[hybrid DFT (HSE06)] carbon (space group #227), W at an interstitial site, in the energetically most favorable arrangement on its migration route (remark: a rival form or path lies close; the same calculation in r2SCAN missed its lab check): relaxation volume (charge 0) = 23.5 Å³
[LC-ωPBE-D3(BJ)/SMD//B3LYP-D4] wet-etch reaction in which aqueous F⁻ breaks the Si-Si bond of silicon modeled as a Si(SiH3)2(OH)-SiH3 cluster, associative pathway, 3 additional explicit waters, etchant concentration 1 mol/L (remark: this method missed its lab check): Gibbs energy of the reactant complex relative to the separated reactants (25 °C) = 21.6 kJ/mol, Gibbs energy of the first transition state relative to the separated reactants (Si-F forms, 25 °C) = 55.3 kJ/mol, Gibbs energy of the intermediate relative to the separated reactants (adduct, 25 °C) = 49.6 kJ/mol, Gibbs energy of the second transition state relative to the separated reactants (Si-Si breaks and H transfer, 25 °C) = 92.9 kJ/mol, Gibbs energy of the product complex relative to the separated reactants (25 °C) = -33.3 kJ/mol
[rev-vdW-DF2 on r2SCAN+rVV10 geometries] one Pt atom on free-standing pristine monolayer 1T-PtSe2 (remark: the same calculation in r2SCAN+rVV10 missed its lab check): energy relative to the free atom (at the transition state for passing through) = -2.05 eV
[r2SCAN ΔSCF on r2SCAN+rVV10 geometries] α-cristobalite SiO2 (101) with silanol number α_OH = 4.9 nm⁻² (single silanols), C atom (in C3H9AlNO; bonded to H, O and 2 C) of the adsorbed product of the step O-AlMe(OiPr)* + NH3 → O-Al(NH2)(OiPr)* + CH4 (earlier: AlMe2(OiPr) monomer binds at O-H and loses Me as CH4), surface concentration Γ = 0.61 nm⁻² (remark: its lab check passed, but had no case like this; the product may have lower forms): core-level C 1s binding energy (from the vacuum level of the adsorbate-free surface, calibrated to one measured line) = 291.96 eV
[rev-vdW-DF2] cyclo-CH2CH2CH2CH2CH2CH2_ads at the Mo(110) surface (remark: this method missed its lab check): adsorption energy (negative if bound) = -0.63 eV, formation energy (against CH4(g) and H2(g)) = 3.18 eV
[DFT (r2SCAN)] α-aluminum(III) oxide, pair made of H at an interstitial site and a Hf-on-Al substitution, charge -1, C1 but nearly C3 symmetry, local vibrational mode: the 2nd highest of 3: share of the mode's kinetic energy (on the defect's H) = 0.92, share of the mode's kinetic energy (on an O 2.11 Å from the defect's H) = 0.03, angle of the motion from the c axis (for the defect's H) = 89 degrees
[optB88-vdW//rev-vdW-DF2] reaction Ru(C6H6)* + O* → Ru* + cyclo[CH(O)CHCHCHCHCH]* on Ru(10-11) (remark: this method puts whole depositions too far uphill): reaction energy (each species adsorbed separately) = 0.69 eV
[r2SCAN+rVV10//rev-vdW-DF2] elementary step CCC* → C2* + C* on Al3Sc(111) with mixed Al/Sc termination (remark: not checked against measurements; an adsorbed atom has sunk below the surface; the surface itself rearranges): reaction energy (each species adsorbed separately) = -0.61 eV
[DD-PBE0] an O vacancy in amorphous In-Ga-Zn oxide (In:Ga:Zn = 10:1:1), 177-atom sample no. 4, Fermi level at the conduction band minimum, against ½O2 (remark: a learned potential made the glass; not checked against measurements; a lower path may be missing): lowest formation energy plus long-range migration barrier (charge +2) = 2.91 eV
[r2SCAN+rVV10] polar orthorhombic (Pca21) HfO2 with Co on 9.38% of the cation sites and compensating vacancies on 4.69% of the O sites, stress-free, one quasi-random Hf29Co3O61 cell, uniform polarization reversal through the tetragonal structure: volume per cation site (at the transition state) = 32.87 Å³, theoretical band gap (at the transition state) = 1.29 eV
[LAK on r2SCAN geometries] amorphous In-Ga-Zn oxide (In:Ga:Zn = 1:3:2), O atom (bonded to 2 In and 2 Ga; 2.42 Å from the defect) at an O vacancy holding two H (charge 0; as two H on metals; the missing O was bonded to 1 In, 1 Ga and 2 Zn; nearest metals Zn at 1.7 Å, Ga at 1.9 Å, Zn at 2.3 Å, In at 2.4 Å and Zn at 3.5 Å) (remark: such values missed their lab check; a learned potential made the glass): quadrupole coupling C_Q of ¹⁷O = -1.48 MHz
[DFT (PBEsol)] TiO2:Hf (rutile, 1 Hf_Ti in 8 f.u.), (101) film coherently strained to IrO2, space group P-1, ideal rutile axes, single domain, T = 0 K, constant strain (remark: the same calculation in r2SCAN+rVV10 missed its lab check; a very soft mode makes the permittivity uncertain normal to the film; for one orientation of the dopants; undoped rutile TiO2 comes out much too soft): lowest principal static permittivity = 118, middle principal static permittivity = 146, highest principal static permittivity = 467
[hybrid DFT (HSE06)] monoclinic HfO2 (space group P21/c), Se on O's site, on the O site with 4 Hf neighbours at a mean 2.20 Å, net spin 0 μB at charge +6 and 1 μB at charge +5, in a metastable form at charge +6 (remark: it has rearranged away from the named sites; one charge is never the lowest (negative U); an unsure charge correction; such values missed their lab check): relaxation energy (charge +6, from the geometry of charge +5) = 1.81 eV, relaxation energy (charge +5, from the geometry of charge +6) = 3.18 eV
[r2SCAN with semicore states] a-InGaZnO4 at a low density of 5.24 g/cm³, O atom (bonded to 2 In and 1 Zn at 1.92 to 2.13 Å), quenched sample no. 4, free of defects (remark: such values missed their lab check; a learned potential made the glass): quadrupole coupling C_Q of ¹⁷O = 6.17 MHz
[RPBE ΔSCF on r2SCAN+rVV10 geometries] bare NiSi(010), in the setting Pnma, whose b is the shortest axis, surface Si atom (bonded to 4 Ni and Si, and to As of the adsorbate; 0.1 Å above the adsorbate-free surface's top heavy atom) beside reacted AsH3 (split into AsH (on Ni and Si) and 2 × H (on Si)), coverage 0.89 per nm² (remark: its lab check passed, but had no case like this; the thin slab distorts; the surface is metastable, as it has a lower form; other products may be lower): core-level Si 2p3/2 binding energy (from the Fermi level, calibrated to one measured line) = 99.49 eV, core-level Si 2p3/2 binding-energy shift (relative to the substrate's own line) = -0.18 eV
[rev-vdW-DF2 on r2SCAN+rVV10 geometries] low-k organosilicate glass (SiCOH) with a 1:3 CH3:Si ratio (Si30C10O55H30 supercell), reaction Si-CH3 + H2O → Si-OH + CH4 of one molecule with one Si-CH3 bond, representative scissile bond of 1.83 Å, attacked Si center bearing 3 O and 1 C, departing C bearing 3 H and 1 Si, angled 110°, 111° and 111° from that bond (remark: barely checked against measurements; the glass is a bond-switching model; probably about 0.2 eV too low, to judge by coupled cluster on molecules): transition-state energy (relative to the free gas and the empty glass) = 1.67 eV, activation barrier (from the molecule's lowest state beside the bond) = 2.13 eV
[RPBE on rescaled rev-vdW-DF2 geometries] Sn substituting for one Ir atom 2.2 Å beneath the stepped Ir(211) surface (remark: the same calculation in rev-vdW-DF2 missed its lab check on pure metals): substitution energy (Sn taken from solid α-Sn, Ir returned to solid Ir) = 0.48 eV, segregation energy (from the like site 4.6 Å deep, negative if this site is favored) = -0.41 eV
[rev-vdW-DF2] reaction Ti(N(CH3)2)2Cl2* → Ti(CH3NCH2)(N(CH3)2)Cl2* + H* on N/Ti-terminated TiN(100) (remark: the barrier may be too low, as DFT didn't follow the whole path): C-H distance in the transition state (breaking bond) = 1.74 Å, magnitude of the transition state's imaginary frequency (rigid slab) = 353 cm-1, net Bader charge on the adsorbate in the transition state = -0.74 e, zero-point correction to the forward barrier = -0.18 eV
[ωB97M-V//ωB97X-D3(BJ)] gaseous WH3, name: tungsten trihydride (remark: not checked against measurements): vertical ionization energy = 8.61 eV, vertical electron affinity = 0.43 eV, adiabatic electron affinity = 0.87 eV, anion vertical detachment energy = 1.49 eV
[r2SCAN on HSE06 geometries] β-trisilicon tetranitride, pair made of H at an interstitial site and Si on the N site, charge -1, spin 1/2, on the N site with 3 Si at a mean 1.74 Å, about C1 symmetry, nucleus: N with 3 Si at 1.72 to 1.77 Å, 3.63 Å from the atom with the most spin (remark: this charge is never the stable one): quadrupole coupling eQVzz/h of ¹⁴N = -2.19 MHz, net spin on the atom (in its Voronoi cell) = 0.032 electrons
[PBEsol on r2SCAN geometries] Au (space group Fm-3m), Mn on Au's site at the top of the slip by 1/6[11-2] on (111) (remark: not checked against measurements): segregation energy (on the site nearest the fault plane, negative if bound) = 0.058 eV, segregation energy (on the lowest site near the fault, negative if bound) = -0.001 eV
[DFT (r2SCAN)] polar orthorhombic (Pca21) ZrO2 with Mg on 3.12% of the cation sites and compensating vacancies on 1.56% of the O sites, (111) layer strained biaxially by -1%, random alloy modelled by a single Zr31MgO63 SQS, no domain walls, long axis as 1 and polarization direction as 3, fluorite taken as the nonpolar reference (remark: not checked against measurements): elastic constant C11 = 362 GPa, elastic constant C22 = 382 GPa, elastic constant C33 = 379 GPa, elastic constant C23 = 128 GPa, elastic constant C13 = 111 GPa, elastic constant C12 = 142 GPa
[harmonic transition-state theory on r2SCAN+rVV10//rev-vdW-DF2] on Rh(211), the step Rh(cyclo-CCH2CH2CHCHCH2CH2CH)(a) → Rh(a) + cyclo-CCH2CH2CHCHCH2CH2CH(a) (remark: the same calculation in rev-vdW-DF2 missed its lab check on barriers; DFT didn't follow the whole path; the saddle is mainly another motion than the bond's breaking; the slab's lower magnetic state isn't used): log10 of the forward rate constant in s⁻¹ (200 °C) = -2.5, log10 of the forward rate constant in s⁻¹ (300 °C) = 0.2, log10 of the forward rate constant in s⁻¹ (400 °C) = 2.0, log10 of the backward rate constant in s⁻¹ (300 °C, per site at unit coverages) = 1.0
[HSE06 ΔSCF] all-amorphous Al2O3-on-In3GaZn2O8 stack, O atom (bonded to 1 Ga at 1.88 Å, 2 Zn at 1.95 to 2.05 Å and 1 In at 2.31 Å; 5.3 Å from the defect's centre; 6.9 Å into the amorphous In3GaZn2O8 from the interface) at an O vacancy with added 2 F (charge 0; 6.6 Å into the amorphous In3GaZn2O8 from the interface) in a stack (remark: atoms' shifts narrowly missed their lab check; one small model of the interface; includes a wider rearrangement of the stack): core-level O 1s binding-energy shift (relative to the same atom without the defect) = 0.71 eV